* RuGa (space group P4/mmm), In(Ga) defect, under -1.5% of biaxial strain in the (001) plane, 6.25% In: GGA-PBEsol density of states within about 0.4 eV of the Fermi level 0.825 states/eV per atom
* IrPtSn4 (space group P4/mmm): LDA (remark: doubtful) density of states within about 0.4 eV of the Fermi level 0.302 states/eV per atom
* ZrCu6Ga6 (space group Immm), Mn(Cu) defect (site 1 of 2), 8.33% Mn: r²SCAN density of states within about 0.4 eV of the Fermi level 0.274 states/eV per atom, spin polarisation near the Fermi level -6.29 %, net spin moment of the cell 3.943 μB, largest spin moment on one atom 3.591 μB
* Pd5Au2Cu (space group Pbam), Au(Cu)⁰ defect, 32-atom cell: GGA-PBEsol density of states within about 0.4 eV of the Fermi level 1.110 states/eV per atom
* Pd2NiSn (space group P4/mmm): vdW-DF-C09 (remark: doubtful: the average over energy may be far from the value at the Fermi level itself, and can even change the other way) density of states within about 0.4 eV of the Fermi level 0.649 states/eV per atom
* Cu2Al3 (space group P-3m1), Si(Al) defect (6-fold site), 1 in 18: GGA-PBEsol density of states within about 0.4 eV of the Fermi level 0.281 states/eV per atom
* α-Ti (space group P63/mmc), La substituting for Ti, 1 in 36: optB88-vdW density of states within about 0.4 eV of the Fermi level 1.369 states/eV per atom
* Sc4AgZn2In (space group R-3m): LDA density of states within about 0.4 eV of the Fermi level 0.915 states/eV per atom
* Sn2GeSi2 (space group C2/m), Sb substituting for Ge, 1 in 6: GGA-PBEsol (remark: doubtful) density of states within about 0.4 eV of the Fermi level 0.297 states/eV per atom
* Ca11LaAg8Ga4 (space group I4/mmm): GGA-PBEsol density of states within about 0.4 eV of the Fermi level 0.666 states/eV per atom
* Ag9In2Bi (space group P4/mmm), V(In)⁰ defect, 24-atom cell: r²SCAN density of states within about 0.4 eV of the Fermi level 0.291 states/eV per atom
* SrAuSi (space group P-3m1), Ba(Sr) defect, 1 in 18: r²SCAN density of states within about 0.4 eV of the Fermi level 0.599 states/eV per atom
* YRh2Sn (space group P4/mmm), Rh(Y)⁰ defect, 32-atom cell: HSE density of states within about 0.4 eV of the Fermi level 0.375 states/eV per atom
* Ni5InTe (space group P4/mmm): r²SCAN density of states within about 0.4 eV of the Fermi level 0.591 states/eV per atom
* VMo3Ge5Si3 (space group Pm), Sn substituting for Ge (site 1 of 5), 1 in 10: GGA-PBEsol density of states within about 0.4 eV of the Fermi level 0.278 states/eV per atom
* PbTe2 (space group I4/mcm), Br(Te) defect, 1 in 16: mBEEF density of states within about 0.4 eV of the Fermi level 0.230 states/eV per atom
* Y2RuNi (space group Fm-3m): BLYP density of states within about 0.4 eV of the Fermi level 0.569 states/eV per atom
* La2AgCu3As4 (space group P-4m2), O(i)⁰ defect, 30-atom cell: r2SCAN+D3(BJ)-ATM density of states within about 0.4 eV of the Fermi level 0.193 states/eV per atom
* Hf3Si2 (space group P4/mbm), Bi substituting for Si, 1 in 12: r2SCAN-L density of states within about 0.4 eV of the Fermi level 0.615 states/eV per atom
* Ca4MgIn3 (space group R-3m): mBEEF density of states within about 0.4 eV of the Fermi level 0.488 states/eV per atom
* Ta2WV3C6 (space group C2/m): r²SCAN density of states within about 0.4 eV of the Fermi level 0.459 states/eV per atom
* NbMn8Ru3 (space group P3m1), V(Mn)⁰ defect (site 1 of 4), 36-atom cell: r²SCAN density of states within about 0.4 eV of the Fermi level 1.108 states/eV per atom
* Ta2Mo3 (space group P4/mmm), Nb(Mo) defect (site 2 of 4), 16.7% Nb: HISS density of states within about 0.4 eV of the Fermi level 0.605 states/eV per atom
* ScRh2Pt (space group P4/mmm): GGA-PBEsol density of states within about 0.4 eV of the Fermi level 0.861 states/eV per atom, shear modulus (Hill average) 114.6 GPa, Young's modulus (Hill average) 292.8 GPa, elastic constant C11 329.4 GPa, elastic constant C12 158.2 GPa, elastic constant C13 170.2 GPa
* VIr2TeSe5 (space group Cm): GGA-PBEsol density of states within about 0.4 eV of the Fermi level 0.555 states/eV per atom, spin polarisation near the Fermi level 3.55 %, largest spin moment on one atom 0.147 μB, energy of mixing from VIr2Te6 and VIr2Se6 in the C2/m structure 22.83 meV/atom
* ordered NbWS3.5Te0.5 (space group P3m1), Sc(W) defect (site 2 of 2), 1 in 6: rev-vdW-DF2 density of states within about 0.4 eV of the Fermi level 0.527 states/eV per atom
* Sc3Cu4Ge4 (space group Immm), Li(Cu) defect, 25% Li: HSE density of states within about 0.4 eV of the Fermi level 0.187 states/eV per atom
* Mn4FeCo3Al4 (space group I4mm): N12 density of states within about 0.4 eV of the Fermi level 0.828 states/eV per atom, spin polarisation near the Fermi level -11.61 %, largest spin moment on one atom 2.132 μB, energy of mixing from MnFeAl and MnCoAl in the P4/nmm structure -14.48 meV/atom
* YFe2Ge2 (space group I4/mmm), As(Ge) defect, 25% As: r²SCAN density of states within about 0.4 eV of the Fermi level 0.758 states/eV per atom, spin polarisation near the Fermi level -41.16 %, net spin moment of the cell 8.02 μB, largest spin moment on one atom 2.136 μB
* Ba4Pd3Cu (space group Pmm2): BEEF-vdW density of states within about 0.4 eV of the Fermi level 0.506 states/eV per atom
* L12 Au3Cu, Hg(Au) defect, 16.7% Hg: r²SCAN density of states within about 0.4 eV of the Fermi level 0.280 states/eV per atom
* MoVSe3Te (space group P3m1), Bi(V) defect, 1 in 4: rMS-RPBEl density of states within about 0.4 eV of the Fermi level 0.328 states/eV per atom, spin polarisation near the Fermi level 20.29 %, net spin moment of the cell 2.768 μB, largest spin moment on one atom 1.307 μB